DFT results

compound; symmetry; observed; theory; remark; result
TlSr2LaS4; P2/m; -; HSE06; -; "computed minimum vertical gap between the valence and conduction bands 1.93 eV; computed SOC-corrected band gap 1.23 eV; computed min. direct gap (incl. SOC) 1.92 eV"
NiPdSn; P21/m, #11; -; r2SCAN; -; elastic constant C46 6.4 GPa
Y6C2Se2S; C2/m; -; r2SCAN; -; "reflectance at a wavelength of 450 nm 31 %; reflectance at a wavelength of 550 nm 32 %; reflectance at a wavelength of 633 nm 27 %; reflectance at a wavelength of 650 nm 27 %"
HgPd6V; P4/mmm, #123; -; r2SCAN; -; abs(m_spin) on V (SOC) 1.29 μB
AgMnIrO6; P-31c; -; r2SCAN; -; "Vzz at the Ag nucleus 2.81 ×10²¹ V/m²; EFG asymmetry parameter η at the Ag site 0.00; Vzz at the Mn nucleus 0.66 ×10²¹ V/m²; EFG asymmetry parameter η at the Mn site 0.00; magnitude of the Mn quadrupole coupling constant 5.23 MHz; highest nuclear quadrupole resonance frequency of manganese 1.57 MHz"
Ce2SeF4; R-3m; -; r²SCAN+U; -; "pressure derivative of the band gap -0.1 meV/GPa; computed slope of Eg versus the natural logarithm of volume 0.01 eV; computed volume deformation potential of the minimum direct band gap 0.72 eV; d ln μ/d ln V of the magnetic moment μ 0.03; bulk modulus −V(∂P/∂V) 99.8 GPa"
CrNi12Si3; P4/mmm, #123; -; r2SCAN; -; incompressibility 229 GPa
Cr2O12P3Te; Cc, #9; -; r²SCAN+U; -; "m*_DOS (electrons) 3.6 m0; effective DOS Nc (T = 300 K) 1.7e+20 per cm³; spacing of the two lowest conduction bands in the spin channel of the CBM 0.01 eV; exchange splitting between the conduction band minima of the two spin channels 0.06 eV; mh* 14 m0; mh* (DOS) 10 m0"
Ag5Y; F-43m, #216; -; r2SCAN; metallic, and in good metals electrons carry most of the heat; "bulk/shear modulus ratio 3.21; longitudinal speed of sound 3.85 km s⁻¹; shear sound velocity 1.81 km s⁻¹; mean sound velocity vm 2.03 km s⁻¹; TD 225 K; minimum lattice thermal conductivity 0.57 W/m·K"
LaCo2Al10; Cmcm; -; r2SCAN; -; "imaginary dielectric function ε2 (interband only) at 3 eV 24; imaginary dielectric function ε2 (interband only) at 5 eV 7.9"
BaNiSi; Cmce, #64; -; r2SCAN; -; N(EF) 0.78 per eV per atom
NbPd9Sc2; P4/mmm, #123; -; r2SCAN; -; "reflectance at a wavelength of 450 nm 61 %; reflectance at a wavelength of 550 nm 57 %; reflectance at a wavelength of 633 nm 61 %; reflectance at a wavelength of 650 nm 62 %"
Br5Cs3Zn; I4/mcm, #140; -; r²SCAN+rVV10; -; "elastic constant C11 21.7 GPa; elastic constant C12 8.2 GPa; elastic constant C13 12.0 GPa; elastic constant C33 23.5 GPa; elastic constant C44 12.3 GPa; elastic constant C66 9.1 GPa"
C13H12MnN8; P-1; -; r²SCAN+rVV10; -; incompressibility 12 GPa
ZnS; R3m; ZnS (zincblende, F-43m): band gap = 3.7 eV (300 K); r2SCAN; -; computed electronic band gap 2.71 eV
RbGeSbBr6; P312; -; r²SCAN+rVV10; -; "occupation n_4p per Rb atom 6.0; centre of gravity of the occupied Rb 4p states with respect to the top of the valence band -9.71 eV; occupation n_4s per Ge atom 2.0; centre of gravity of the occupied Ge 4s states with respect to the top of the valence band -5.74 eV; occupation n_4p per Ge atom 1.6; occupation n_5s per Sb atom 2.0"
BaS3Ta; Pm-3m, #221; -; r2SCAN; -; "unscreened free-carrier plasma energy ħω_p 4.29 eV; lowest plasmon energy ħω_pl 1.47 eV; extent of the optically clear region above the plasmon energy 0.39 eV; absorptance averaged over the solar spectrum in the opaque limit 57 %; daylight transmission at 10 nm thickness 76 %; average interband ε₂ between 800 and 2500 nm 0.50"
LaPdRhSbSn; P4/nmm, #129; -; r2SCAN; -; "Sb 5s contribution to N(EF) in states per eV per Sb atom 0.027; Sb 5p contribution to N(EF) in states per eV per Sb atom 0.39"
CoGeSn; F-43m, #216; -; r2SCAN; -; "reflectance at a wavelength of 450 nm 43 %; reflectance at a wavelength of 550 nm 61 %; reflectance at a wavelength of 633 nm 50 %; reflectance at a wavelength of 650 nm 49 %"
AuBa6P2; C2/m, #12; -; r²SCAN+rVV10; -; computed SOC-corrected band gap 0.00 eV
CsRhTe2; R-3m, #166; -; r²SCAN+rVV10; -; energy separation ΔE to the next valence band 0.00 eV
La8P3S4Se; R-3m, #166; -; r²SCAN+rVV10; -; "imaginary dielectric function ε2 (interband only) at 3 eV 4.8; imaginary dielectric function ε2 (interband only) at 5 eV 6.0"
Cr2Li4O10Si3; C2/c, #15; -; r²SCAN+U; -; computed minimum vertical gap between the valence and conduction bands 2.50 eV
LaSb2Sr2; P-3m1, #164; -; r²SCAN+rVV10; -; "volume-specific absorption cross-section σ_abs/V of a small sphere in H₂O (400–700 nm) 12 μm²/μm³; volume-specific absorption cross-section σ_abs/V of a small sphere in H₂O (700–1350 nm) 3.8 μm²/μm³"